{"compound": "wurtzite magnesium telluride", "system": "interstitial tellurium", "method": "r²SCAN+rVV10 with HSE06 band edges", "number of unpaired electrons (q = +2)": 0.00, "number of unpaired electrons (q = +1)": 1, "number of unpaired electrons (q = 0)": 0.00, "number of unpaired electrons (q = -2)": 0.00}
{"compound": "Li6NBr3", "space_group": "Ibca", "system": "nitrogen-on-bromine antisite defect, at (0, 0.25, 0.14) on a 8e lattice site", "method": "r²SCAN with HSE06 band edges", "remark": "further charges may be stable", "full width at half maximum of the emission band at 300 K for hole capture at charge -2 [eV]": 0.57}